formula, system, functional, remark, result
the Σ25 (710)[001] symmetric tilt grain boundary in fcc Cu, -, r2SCAN, a lower structure may exist; may depend on the cell's size, distance from the centre of the largest interstitial void to the nearest atomic nucleus 2.04 Å
gas-phase dissociative electron attachment e⁻ + Ni(MeCp)2 → Ni(MeCp) + MeCp⁻, -, B2GP-PLYP-D3(BJ)//ωB97X-D3(BJ), not checked against measurements, thermochemical onset at 0 K 1.40 eV
unsupported (110) nanosheet comprising 6 cationic layers of t-HfO2 (P42/nmc), "planes indexed using lattice constants 3.6, 3.6, 5.2 Å, after adsorption of 1 H2O on each face of the 26 Å² cell", LDA on r²SCAN+rVV10 geometries, the same calculation in r2SCAN+rVV10 missed its lab check; it may have no barrier to the lower form; the bare film was held to its symmetry; only metastable, adsorption energy per H2O relative to the bare film (negative if favorable) -2.506 eV
polar orthorhombic (Pca21) Hf0.5Zr0.5O2 with Ge on 6.25% of the cation sites, "(001) film, biaxial strain ε = 0%, one quasi-random cation arrangement in a Hf15Zr15Ge2O64 cell", r²SCAN+rVV10, -, mass density 8.093 g/cm3; effective polar phonon frequency ω_eff 297 cm⁻¹
(101) face of alpha-cristobalite SiO2 carrying 4.9 hydroxyls per square nanometre as single silanols, "N atom (in C2H7NSi; bonded to 2 C and Si; accepting an H bond from O) of the adsorbed product of the step O-SiH(NMe2)2* + H → O-SiH(NMe2)* + HNMe2 (earlier: SiH(NMe2)3 binds at O-H and loses NMe2 as HNMe2), surface coverage 0.61 nm⁻²", r²SCAN on r²SCAN+rVV10 geometries, the product may have lower forms, "initial-state Bader charge of N (no core hole) -1.53 e; N Bader charge (core-hole state, incl. hole charge) -1.33 e; Bader electron gain ΔN of the adsorbate in response to core ionization (overestimates the transferred charge) 0.15"
"octafluorocyclobutane adsorbed on Mo(110), with half a layer of O in threefold hollows (2×1)", "coverage 0.89 per nm², intact", vdW-DF2, not checked against measurements, "energy of adsorption, negative when adsorption is favorable -0.38 eV"
gaseous Zr(NH2)(NMe2)2⁻, anion of: amidobis(dimethylamido)zirconium, ωB97M-V//ωB97X-D3(BJ), -, spin degeneracy of the electronic ground state 1
a-In-Ga-O (cation ratio In:Ga = 1:1), "Ga atom (bonded to 4 O; 3.73 Å from the defect) at an O vacancy (charge +2; the missing O was bonded to 4 In; nearest metals In at 2.1 Å, In at 2.2 Å, In at 2.5 Å, In at 2.7 Å and Ga at 3.7 Å)", HSE06 on r²SCAN geometries, such values missed their lab check; a learned potential made the glass, C_Q(⁷¹Ga) -7.3 MHz